Computed values

MACE-MPA-0+D3(BJ) (machine-learned potential) run on Al2LaYO6 (space group P-3m1, #164) finished: shear modulus (Hill average) = 50.65 GPa, Young's modulus (Hill average) = 136.9 GPa, elastic constant C11 = 169.7 GPa, elastic constant C12 = 129.4 GPa, elastic constant C13 = 138.1 GPa, elastic constant C33 = 279.7 GPa
PBEsol+D3 run on ordered Cd0.5Zn0.5Se (space group R3m, #160) finished: shear modulus (Hill average) = 16.61 GPa, Young's modulus (Hill average) = 45.83 GPa, elastic constant C11 = 89.06 GPa, elastic constant C12 = 49.87 GPa, elastic constant C13 = 47.61 GPa
SevenNet-0 (machine-learned potential) run on Zn2TiGe (space group P4/mmm, #123) finished: shear modulus (Hill average) = 12.03 GPa, Young's modulus (Hill average) = 34.73 GPa, elastic constant C11 = 139.7 GPa, elastic constant C12 = 117.4 GPa, elastic constant C13 = 79.97 GPa, elastic constant C33 = 111.4 GPa
Tersoff (force field) run on zinc-blende Si0.5Ge0.5 finished: shear modulus (Hill average) = 56.96 GPa, Young's modulus (Hill average) = 140.1 GPa, energy relative to the Imm2 structure = 2.63 meV/atom
SevenNet-l3i5 (machine-learned potential) run on AlBi2ScO6 (space group R3, #146) finished: shear modulus (Hill average) = 55.18 GPa, Young's modulus (Hill average) = 141.4 GPa, elastic constant C11 = 220.5 GPa, elastic constant C12 = 106.8 GPa, elastic constant C13 = 47.80 GPa, elastic constant C33 = 156.7 GPa
SevenNet-l3i5 (machine-learned potential) run on ScGa3O6 (space group R3, #146) finished: shear modulus (Hill average) = 73.38 GPa, Young's modulus (Hill average) = 194.1 GPa, elastic constant C11 = 314.9 GPa, elastic constant C12 = 156.6 GPa, elastic constant C13 = 110.3 GPa, elastic constant C33 = 272.4 GPa
LDA run on wurtzite indium(III) arsenide (remark: doubtful) finished: shear modulus (Hill average) = 25.73 GPa, Young's modulus (Hill average) = 67.46 GPa, elastic constant C11 = 95.60 GPa, elastic constant C12 = 48.15 GPa, elastic constant C13 = 32.82 GPa, elastic constant C33 = 116.1 GPa [experiment: InAs (F-43m): Young's modulus 74 GPa; InAs (zincblende, F-43m): shear modulus 31.4 GPa (isotropic polycrystal average)]
GGA-PBEsol run on TiSiO4 (space group F-43m), on the lattice of GeSiO4 finished: shear modulus (Hill average) = 14.59 GPa, Young's modulus (Hill average) = 42.48 GPa, elastic constant C11 = 173.0 GPa, elastic constant C44 = 21.14 GPa
GGA-PBE run on ordered BaZr0.5Ti0.5O3 (space group P4/mmm, #123) finished: shear modulus (Hill average) = 98.06 GPa, Young's modulus (Hill average) = 242.5 GPa, elastic constant C11 = 283.1 GPa, elastic constant C12 = 87.63 GPa, elastic constant C13 = 87.93 GPa
MACE-MPA-0+D3(BJ) (machine-learned potential) run on LaAlTe3 (space group P3m1) finished: shear modulus (Hill average) = 10.56 GPa, Young's modulus (Hill average) = 27.11 GPa, elastic constant C11 = 40.94 GPa, elastic constant C12 = 17.42 GPa, elastic constant C13 = 11.98 GPa, elastic constant C33 = 28.19 GPa
PET-OMAD-S (machine-learned potential) run on ordered Hf0.4Zr0.6N (space group R-3m, #166) finished: shear modulus (Hill average) = 143.8 GPa, Young's modulus (Hill average) = 362.6 GPa, elastic constant C11 = 432.5 GPa, elastic constant C12 = 139.7 GPa, elastic constant C13 = 185.8 GPa, elastic constant C33 = 385.1 GPa
GGA-PBEsol run on ordered Ga0.5In0.5As0.5Sb0.5 (space group Pmm2, #25) finished: shear modulus (Hill average) = 27.60 GPa, Young's modulus (Hill average) = 70.52 GPa
PET-OMat-S (machine-learned potential) run on ordered Mg0.375Hg0.375Zn0.25Se (space group Cmm2, #35), lattice parameters set to Cd3Hg3Zn2Se8 values finished: shear modulus (Hill average) = 18.05 GPa, Young's modulus (Hill average) = 46.80 GPa, Poisson's ratio (Hill average) = 0.296, longitudinal speed of sound in a polycrystal = 3.455 km/s, transverse speed of sound in a polycrystal = 1.859 km/s, elastic Debye temperature = 202.2 K
GGA-PBEsol run on wurtzite beryllium telluride (space group P63mc, #186) finished: shear modulus (Hill average) = 40.50 GPa, Young's modulus (Hill average) = 99.22 GPa, elastic constant C11 = 119.0 GPa, elastic constant C12 = 35.63 GPa, elastic constant C13 = 23.34 GPa
MACE-MPA-0 (machine-learned potential) run on CoPtFeMn (space group P4mm, #99) finished: shear modulus (Hill average) = 63.92 GPa, Young's modulus (Hill average) = 171.8 GPa, elastic constant C11 = 265.8 GPa, elastic constant C12 = 94.84 GPa, elastic constant C13 = 182.2 GPa, elastic constant C33 = 224.3 GPa
SevenNet-l3i5 (machine-learned potential) run on HfZr2TiN4 (space group Cm) finished: shear modulus (Hill average) = 129.1 GPa, Young's modulus (Hill average) = 331.9 GPa, highest zone-centre vibration of the computed cell = 684.1 cm⁻¹, energy relative to the Pmm2 order with 62% unlike pairs = -3.823 meV/atom, Poisson's ratio (Hill average) = 0.285, longitudinal speed of sound in a polycrystal = 7.173 km/s
GGA-PBEsol run on AlIn2ScO6 (space group R3, #146) finished: shear modulus (Hill average) = 79.72 GPa, Young's modulus (Hill average) = 208.9 GPa, elastic constant C11 = 324.2 GPa, elastic constant C12 = 157.0 GPa, elastic constant C13 = 114.8 GPa
GFN1-xTB (tight binding) run on titanium mononitride (TiN) finished: shear modulus (Hill average) = 103.7 GPa, Young's modulus (Hill average) = 271.4 GPa, elastic constant C11 = 376.6 GPa, elastic constant C12 = 167.7 GPa, elastic constant C44 = 103.1 GPa [experiment: shear modulus 192 GPa (cubic), Young's modulus 450 GPa (298 K), C11 631 GPa (cubic), C12 165 GPa (cubic), C44 170 GPa (cubic)]
PET-OMAD-S (machine-learned potential) run on YInScN3 (space group P-3m1, #164) finished: shear modulus (Hill average) = 109.5 GPa, Young's modulus (Hill average) = 271.5 GPa, elastic constant C11 = 333.8 GPa, elastic constant C12 = 101.8 GPa, elastic constant C13 = 90.19 GPa, elastic constant C33 = 330.8 GPa
MACE-MPA-0 (machine-learned potential) run on CuRh4Fe5 (space group P4/m, #83) finished: shear modulus (Hill average) = 47.43 GPa, Young's modulus (Hill average) = 131.1 GPa, elastic constant C11 = 266.1 GPa, elastic constant C12 = 115.9 GPa, elastic constant C13 = 176.2 GPa, elastic constant C33 = 200.2 GPa
SevenNet-l3i5 (machine-learned potential) run on CoRu (space group Pm-3m, #221) (remark: doubtful: the cell is unstable against strain in DFT) finished: shear modulus (Hill average) = 62.59 GPa, Young's modulus (Hill average) = 173.9 GPa, Poisson's ratio (Hill average) = 0.389
CHGNet 0.3.0+D3(BJ) (machine-learned potential) run on ordered Hf0.5Zr0.5MoO4 (space group P2/m, #10) finished: shear modulus (Hill average) = 81.45 GPa, Young's modulus (Hill average) = 219.4 GPa, Poisson's ratio (Hill average) = 0.347, longitudinal speed of sound in a polycrystal = 6.760 km/s, transverse speed of sound in a polycrystal = 3.272 km/s, elastic Debye temperature = 496.4 K
MACE-MPA-0 (machine-learned potential) run on HgCo3C (space group Pm-3m, #221) finished: shear modulus (Hill average) = 81.72 GPa, Young's modulus (Hill average) = 213.4 GPa, elastic constant C11 = 310.7 GPa, elastic constant C12 = 118.9 GPa, elastic constant C44 = 73.43 GPa
PET-OMat-S+D3(BJ) (machine-learned potential) run on zinc-blende indium(III) nitride finished: shear modulus (Hill average) = 54.54 GPa, Young's modulus (Hill average) = 143.0 GPa, elastic constant C11 = 167.3 GPa, elastic constant C12 = 105.7 GPa, elastic constant C44 = 79.90 GPa, Poisson's ratio (Hill average) = 0.311
PET-OMAD-S (machine-learned potential) run on BiSbSTe2 (space group Cm, #8) finished: shear modulus (Hill average) = 17.88 GPa, Young's modulus (Hill average) = 44.49 GPa, Poisson's ratio (Hill average) = 0.244, longitudinal speed of sound in a polycrystal = 2.772 km/s, transverse speed of sound in a polycrystal = 1.613 km/s, elastic Debye temperature = 171.7 K
SevenNet-l3i5 (machine-learned potential) run on B2 MgAu finished: shear modulus (Hill average) = 9.04 GPa, Young's modulus (Hill average) = 26.18 GPa, elastic constant C11 = 87.31 GPa, elastic constant C12 = 83.59 GPa, elastic constant C44 = 22.02 GPa, Poisson's ratio (Hill average) = 0.449
PET-OMAD-S (machine-learned potential) run on TaWZrC3 (space group P3m1, #156) finished: shear modulus (Hill average) = 162.7 GPa, Young's modulus (Hill average) = 412.0 GPa, elastic constant C11 = 495.8 GPa, elastic constant C12 = 174.4 GPa, elastic constant C13 = 213.1 GPa, elastic constant C33 = 451.3 GPa
PET-OMat-S (machine-learned potential) run on Ti3V3GeSi2 (space group P-62m) finished: shear modulus (Hill average) = 70.02 GPa, Young's modulus (Hill average) = 182.8 GPa, elastic constant C11 = 258.9 GPa, elastic constant C12 = 114.9 GPa, elastic constant C13 = 124.0 GPa, elastic constant C33 = 183.0 GPa
AM05 run on ordered Ga0.5Al0.5As0.5Sb0.5 (space group P3m1, #156) finished: shear modulus (Hill average) = 35.23 GPa, Young's modulus (Hill average) = 88.39 GPa, elastic constant C11 = 112.6 GPa, elastic constant C12 = 39.02 GPa, elastic constant C13 = 27.38 GPa
MACE-MPA-0 (machine-learned potential) run on bcc magnesium metal finished: shear modulus (Hill average) = 11.55 GPa, Young's modulus (Hill average) = 31.53 GPa, elastic constant C11 = 40.18 GPa, elastic constant C12 = 38.41 GPa, elastic constant C44 = 34.35 GPa, Poisson's ratio (Hill average) = 0.365 [experiment: Mg (P63/mmc): shear modulus 16.7 GPa (polycrystal, 99.9+% purity), Poisson's ratio 0.291; Mg (hcp, P63/mmc): Young's modulus 45 GPa (298 K)]
PET-OMat-S (machine-learned potential) run on Cu3Ag2Pt (space group P4mm, #99) finished: shear modulus (Hill average) = 34.85 GPa, Young's modulus (Hill average) = 95.97 GPa, elastic constant C11 = 170.8 GPa, elastic constant C12 = 95.46 GPa, elastic constant C13 = 124.6 GPa, elastic constant C33 = 138.4 GPa
MACE-MPA-0+D3(BJ) (machine-learned potential) run on InZnScO4 (space group R3m, #160) finished: shear modulus (Hill average) = 49.05 GPa, Young's modulus (Hill average) = 131.7 GPa, elastic constant C11 = 225.1 GPa, elastic constant C12 = 138.8 GPa, elastic constant C13 = 83.69 GPa, elastic constant C33 = 201.8 GPa